Formula, Space group, System, Method, Remark, Result
"NH₂- and NH-covered beta-phase Si₃N₄(0001) (6.0 and 6.0 per nm², respectively)", -, "N atom (in a molecule with no bond to the surface; bonded to 2 C and Ta; N-C 1.45 to 1.46 Å, N-Ta 1.98 Å) of intact adsorbed Ta(NMe2)5, surface coverage 0.67 nm⁻²", HSE06 ΔSCF on r2SCAN+rVV10 geometries, not checked against measurements, "core-level N 1s binding-energy shift (relative to N bonded to 2 C and Ta in gaseous Ta(NMe2)5, 1.45, 1.45 and 1.98 Å from its heavy neighbours) -0.96 eV"
hydroxylated α-Al₂O₃(0001) termination with 15.3 μ-OH/nm², -, "C atom (in a molecule with no bond to the surface; bonded to 3 H and Hf) of intact adsorbed Hf(MeCp)2Me(OMe), surface coverage 0.73 nm⁻²", r2SCAN on r2SCAN+rVV10 geometries, -, "Bader charge of C (ground state) -0.42 e; Bader charge of C (with the core hole, counting its charge) -1.20 e; adsorbate's gain of Bader electrons with the core hole (which overstates the charge transfer) 0.06"
the reaction CH3OH* → CH2OH* + H* on Mo(110) precovered with 2.3 (EtCp) per nm², -, 1.75 nm² cell, harmonic transition-state theory on RPBE//rev-vdW-DF2, any barrier to entering the layer is left out, "log10 of the reaction probability per collision from the gas (300 °C, if the layer doesn't block it) -14.3"
monoclinic HfO2, P21/c, "Sn on Hf's site next to W on Hf's site, charge -2, spin 1, about C1 symmetry, nucleus: Hf with 7 O at 2.04 to 2.24 Å, 3.39 Å from the atom with the most spin", DD-PBE0 on HSE06 geometries, -, net spin on the atom (in its Voronoi cell) 0.006 electrons
C, Fd-3m, "Zr on C's site at the intrinsic stacking fault on (111), charge 0", r2SCAN (VASP), -, relaxation volume (far from the fault) 16.3 Å³
the reaction Cu(hfac)(cod)* → Cu(cyclo[CCH2CH2CHCHCH2CH2CH])(hfac)* + H* on Al-terminated θ-CuAl2(001) precovered with 13.7 H per nm², -, "1.83 nm² cell, cod: 1,5-cyclooctadiene, hfac: hexafluoroacetylacetonate", optB88-vdW//rev-vdW-DF2, "the same calculation in rev-vdW-DF2 missed its lab check on clean surfaces' barriers; the barrier may be too high, as the path starts above the reactants' lowest state; the surface itself rearranges; the layer rearranges into a higher form than its reference, and a lower one may exist; may include a further rebuilding of the surface; a lower path, on which other bonds change too, may exist; it binds differently on the clean surface", "energy of the transition state less that on the clean surface, both relative to the gas 1.20 eV"
[Au(C₂H₄O₂)(OH)(H₂O)₂]²⁺(aq) ⇌ [Au(C₂H₃O₂)(OH)(H₂O)₂]⁺(aq) + H⁺(aq), -, "ligand, in any protonation state: acetate", ωB97M-V/C-PCM//B3LYP-D4 with no outer waters and a literature proton hydration energy, the same calculation in ωB97M-V/SMD missed its lab check, pKa at 25 °C -18.1
amorphous InZnO_x (In/Zn = 1/5), -, "Zn atom (with a share of the trapped electrons; neighbours O at 1.92 and 1.98 Å; nearest metal Zn at 2.49 Å; 3.0 Å from the defect) at interstitial H (charge -1; as a hydroxyl; nearest metals Zn at 2.4 Å, Zn at 2.4 Å, Zn at 2.4 Å, Zn at 2.6 Å and Zn at 2.7 Å)", r2SCAN, "not checked against measurements; a learned potential made the glass; metals trap two of the electrons, and in HSE06 such forms are almost never as stable as charge +1; includes a lasting rearrangement of the glass; without the cell's charged background, about 0.2 eV higher per unit of positive charge; with the core hole its sign may differ", initial-state Zn 1s binding-energy shift (relative to its element's mean in the defect-free film) 1.53 eV; initial-state Zn 1s binding-energy shift (relative to the same atom without the defect) 0.47 eV
Ni(PF3) adsorbed on Al-terminated NiAl(100), -, -, rev-vdW-DF2, -, shortest bond from adsorbate Ni to surface Al 2.31 Å; shortest bond from adsorbate Ni to surface Ni 2.57 Å; Ni-P bond length within the adsorbate 2.04 Å; longest F-P bond length within the adsorbate 1.59 Å
the reactant complex of the gas-phase protolysis Ru(CH3)Cp(CO)2 + HCOOH → Ru(HCOO)(CH3)(CO)2 + CpH, -, singlet, ωB97X-D3(BJ), -, H-C distance (bond that the reaction forms) 2.93 Å; H-C Mayer bond order (bond that the reaction forms) 0.00
zinc-blende ZnSe, "F-43m, No. 216", "phosphorus at the selenium position, net charge -1 per defect, number density 1 x 10^20/cm^3, scattering by free charge carriers excluded", r2SCAN + T-matrix and Boltzmann transport, this method missed its lab check on dopants that give free carriers; the defect's scattering is probably a little low, mean phonon-defect scattering rate (0.5 THz) 0.011 ns⁻¹; mean phonon-defect scattering rate (1 THz) 0.23 ns⁻¹; mean phonon-defect scattering rate (1.5 THz) 1.8 ns⁻¹; mean phonon-defect scattering rate (2 THz) 16 ns⁻¹; mean phonon-defect scattering rate (3 THz) 53 ns⁻¹
the reaction Rh(C2H4)2(Cp)* → Rh(cyclo[CCHCHCHCH])(C2H4)2* + H* on Rh(211) precovered with 7.9 NH per nm², -, 1.78 nm² cell, harmonic transition-state theory on rev-vdW-DF2, "this method missed its lab check on clean surfaces' barriers; may be too fast, as any rise to the separated fragments isn't counted", "log10 of the forward rate constant in s⁻¹ (200 °C) 3.7; log10 of the forward rate constant in s⁻¹ (300 °C) 5.1; log10 of the forward rate constant in s⁻¹ (400 °C) 6.2; log10 of the reaction probability per collision from the gas (300 °C, if the layer doesn't block it) -5.6"
F-for-O substitution in amorphous In-Ga oxide with 1 In to every 1 Ga, -, "O site originally coordinated by two Ga (1.88, 1.90 Å) and one In (2.18 Å), Fermi level at the CBM, referenced to ½F₂ and ½O₂", HISS, a learned potential made the glass; not checked against measurements; one site in one model; a lower form exists; may include the glass's own relaxation; it settled at another place or with other bonds, formation energy (charge +1) -0.75 eV
reaction Al(CH₃CH(CH₂)CH₃)(EtCp)* → Al(EtCp)* + CH₃CH(CH₂)CH₃* on Al/Ru-terminated RuAl(110), -, -, harmonic transition-state theory on r2SCAN+rVV10//rev-vdW-DF2, the same calculation in rev-vdW-DF2 missed its lab check on barriers; the slab's lower magnetic state isn't used, "log10 of the backward rate constant in s⁻¹ (300 °C, per site at unit coverages) 4.5"
zinc-blende InAs, -, interstitial nickel atom, DD-RSH-CAM, a lower state may be missing; this method missed its lab check on levels, zero phonon line (hole capture at charge +1) 0.33 eV; relaxation energy (hole capture at charge +1) 0.25 eV; mean phonon energy (hole capture at charge +1) 20 meV; lower bound on the Huang Rhys factor (hole capture at charge +1) 12.5; classical barrier to nonradiative capture (hole capture at charge +1) 0.01 eV
RhAl, "Pm-3m, No. 221", under [100] uniaxial tensile stress, PBEsol, -, true tensile stress (at 1% tensile strain) 2.30 GPa; true tensile stress (at 2.5% tensile strain) 4.31 GPa; true tensile stress (at 5% tensile strain) 6.22 GPa; true tensile stress (at 7.5% tensile strain) 9.00 GPa; true tensile stress (at 10% tensile strain) 11.6 GPa; true tensile stress (at 12.5% tensile strain) 14.2 GPa
monoclinic ZrO₂, "P2₁/c, No. 14", "oxygen self-interstitial neighboring titanium at the zirconium position, minimum-energy configuration at every charge state", DD-r2SCAN, not checked against measurements, "lowest principal value of the elastic dipole (positive if it expands the crystal) (charge -2, Fermi level at the valence band top) -7.4 eV; middle principal value of the elastic dipole (positive if it expands the crystal) (charge -2, Fermi level at the valence band top) -4.2 eV; highest principal value of the elastic dipole (positive if it expands the crystal) (charge -2, Fermi level at the valence band top) 2.7 eV"
Cu, "Fm-3m, No. 225", "interstitial O paired with Mn substituting for Cu, supercell of 108 sites, pair distance 1.90 Å, 4 shared host neighbours, O with 5 neighbouring Cu", r2SCAN, -, change in the relaxation volume on pairing -0.5 Å³; largest displacement of a host atom 0.20 Å; Bader charge of Mn 0.85 e; shortest Mn-Cu distance 2.50 Å; displacement of Mn off the lattice site 0.13 Å; Bader charge of O -1.18 e
α-cristobalite SiO2(101) with 4.9 single silanols per nm², -, "band of the O-H stretch of OH bonded to Si (one mode per cell) at the reacting site after the step Zr-O-H* + HfCl4 → Zr-O-HfCl3* + HCl (earlier: ZrCl4 binds at O-H and loses Cl as HCl, then H2O replaces the grafted group's Cl with OH, releasing HCl (three times)), 1.6 nm² cell", PBEsol, "not checked against measurements; the product may have lower forms; rough, from few k-points", "infrared intensity (per cell, summed over both in-plane directions) 320 km/mol"
amorphous Ga-Zn oxide (Ga:Zn = 5:1), -, "O atom (neighbours Ga at 1.85 Å (which has 4 O), Ga at 1.85 Å (4 O), Ga at 1.89 Å (5 O)), defect-free, quenched sample 8, 1 eV broadening, energy scale calibrated to ZnO's measured peak", LAK with a full core hole on r2SCAN geometries, such values missed their lab check; a learned potential made the glass, onset of the O K-edge absorption (where the cross-section reaches 0.25 Mb) 533.30 eV; centroid of the O K-edge absorption (over 528 to 548 eV) 539.00 eV; peak energy of the O K-edge absorption (1st of 3 peaks) 535.1 eV; peak energy of the O K-edge absorption (2nd of 3 peaks) 538.5 eV; peak energy of the O K-edge absorption (3rd of 3 peaks) 542.1 eV
a-In–Ga–Zn–O with cation ratio In:Ga:Zn = 2:1:2, -, "Ga atom (bonded to 4 O; 3.20 Å from the defect) at an O vacancy holding one H (charge +1; as H on metal; the missing O was bonded to 2 In and 1 Ga; nearest metals In at 2.0 Å, Ga at 2.0 Å, In at 2.1 Å, Ga at 3.2 Å and Zn at 3.6 Å)", r2SCAN, "not checked against measurements; a learned potential made the glass; includes a lasting rearrangement of the glass; without the cell's charged background, about 0.2 eV higher per unit of positive charge; with the core hole its sign may differ", initial-state Ga 1s binding-energy shift (relative to its element's mean in the defect-free film) -0.10 eV; initial-state Ga 1s binding-energy shift (relative to the same atom without the defect) -0.18 eV
gas-phase reaction Fe(CO)4(thf) → Fe(CO)3(thf) + CO, -, thf: tetrahydrofuran, a collision-limit estimate on r2SCAN-D4//PBE0-D3(BJ), not checked against measurements; a ground state's spin is unsure, log10 of an upper bound on the high-pressure rate constant in s⁻¹ (200 °C) 5.4; log10 of an upper bound on the high-pressure rate constant in s⁻¹ (300 °C) 7.9; log10 of an upper bound on the high-pressure rate constant in s⁻¹ (400 °C) 9.7
ordered Hf₀.₅Zr₀.₅O₂, "Pc, No. 7", "magnesium at the hafnium position neighboring fluorine at the oxygen position, polar orthorhombic phase, Hf and Zr in alternate (001) planes, charge 0, spin 1/2, on the O site with 1 Hf and 2 Zr at a mean 2.11 Å, about C1 symmetry, nucleus: O with 2 Hf at 2.02 to 2.21 Å and 1 Zr at 2.17 Å, 2.6 Å from the atom with the most spin", HSE06, this charge is never the stable one, principal ¹⁷O hyperfine value (smallest in size) -1.44 MHz; principal ¹⁷O hyperfine value (middle in size) -1.68 MHz; principal ¹⁷O hyperfine value (largest in size) -38.1 MHz; core-polarization part of the isotropic ¹⁷O hyperfine coupling 10.2 MHz
one Cl atom on free-standing graphene with a divacancy whose 4 rim atoms each carry one H, -, -, HSE06-D3(BJ) on r2SCAN+rVV10 geometries, "r2SCAN+rVV10 missed the one such barrier measured; partly strain, at r2SCAN+rVV10's lattice constant", energy relative to the free atom (at the transition state for passing through) 2.68 eV; energy relative to ½ Cl2 (at the transition state for passing through) 4.00 eV; energy relative to an adatom on the pristine sheet (at the transition state for passing through) 3.36 eV